DFT results

r2SCAN+rVV10 run on a-Al2O3 (7.2 OH/nm²), reaction O-H* + AlMe2(OiPr) → O-AlMe(OiPr)* + CH4 (AlMe2(OiPr) = isopropoxodimethylaluminium), 1.11 nm² of surface per supercell (remark: one patch of a glass that a learned potential made; the slab has a lower form) finished: partial charge of the reacting Al atom at the transition state from Bader analysis = 2.48 e, partial charge of the reacting C atom at the transition state from Bader analysis = -0.66 e